DFT results

Task: estimate the r2SCAN result for Li3Al2RhO6 (#12).
Answer: conduction-band density-of-states effective mass 5.5 m0, conduction-band effective DOS at 300 K 3.3e+20 cm⁻³, energy distance from the lowest conduction band to the next 0.06 eV, effective mass (holes) 5.1 m0, hole DOS mass mdh 9.6 m0 and effective density of states in the valence band at 300 K 7.4e+20 cm⁻³

Task: estimate the r²SCAN+U result for spinel Li2NiMn3O8.
Answer: bulk/shear modulus ratio 1.85, longitudinal sound velocity 7.31 km s⁻¹, transverse elastic wave velocity vt 4.09 km s⁻¹, Debye sound velocity vD 4.56 km s⁻¹, Debye temperature 635 K and amorphous limit of the lattice thermal conductivity 1.9 W/(m·K)